Computed values

Compound & Case & Theory & Result \\
\hline
pristine (111) facet of Cu & ordered monolayer of the amine C18H39N (R-NH2 → RNH2*, R = octadecyl), 4.55 molecules per nm², 1 per cell & rev-vdW-DF2 & number of gauche dihedrals in the tail chains 0 per cell; average number of bonds formed with the substrate 1 per molecule; adsorbate–surface N–Cu bond length 2.19 angstrom \\
pristine (110) facet of Mo & ordered monolayer of the phosphonic acid C10H6F17O3P (R-PO(OH)2 → RPO3* + H2, R = 1H,1H,2H,2H-perfluorodecyl), 2.86 molecules per nm², 1 per cell & rev-vdW-DF2 & number of gauche dihedrals in the tail chains 0 per cell; average number of bonds formed with the substrate 5 per molecule; average O–Mo bond length (molecule–surface) 2.25 angstrom \\